Calculated properties

- Al2BPAs2 (space group P3m1), under biaxial strain of -0.5% in the (0001) plane: PBEsol energy relative to the unstrained structure 0.521 meV per atom, average of the two in-plane principal stresses (tension taken as positive) -0.855 GPa
- Ga2SeTe2 (space group Imm2): PBEsol (remark: without LO-TO splitting) ω_max(Γ) 260 cm-1
- K2RbH2F (space group I4/mmm), under biaxial strain of +0.75% in the (001) plane: r2SCAN a 4.019 Å, c 16.83 Å, ρ_calc 2.256 g/cm^3, average nearest-neighbor distance 2.786 Å, shortest K–neighbor distance in the first coordination shell 2.758 Å, d_max from K to its first coordination shell 2.844 Å
- CuSrTeF (space group P4/nmm), under uniaxial strain of -2.4% in the [100] direction: CHGNet 0.3.0 (machine-learned potential) atomic volume 21.5 Å³ per atom